Computed values

α-cristobalite SiO2(101) surface with 4.9 single silanol groups per nm², band of the antisymmetric C-H stretch of CH3 bonded to Si (6 modes per cell) at the reacting site before the step O-SiMe3* + [AlMe2(OiPr)]2 → O-Al2Me3(OiPr)2* + SiMe4 (earlier: SiMe3(NMe2) binds at O-H and loses NMe2 as HNMe2), 1.6 nm² cell | DFT (PBEsol) (remark: such values missed their lab check in r2SCAN+rVV10) | ω_harm (intensity-weighted mean) 3036 cm⁻¹